Computed values

Pd2Pt6Si in Immm, orthorhombic, uniaxial strain ε = -0.5% along [010]
functional: PBEsol
density of states within about 0.2 eV of the Fermi level: 1.015 states/eV per atom
energy relative to the unstrained cell: 0.238 meV/atom
uniaxial stress, positive in tension: -1.249 GPa

MnFe4Pt3Co4 in Pmmm, orthorhombic
functional: PBEsol
remark: doubtful: it relaxed to a cell whose proportions differ from the given one's by over 8%
net magnetic moment: 1.78 μB/atom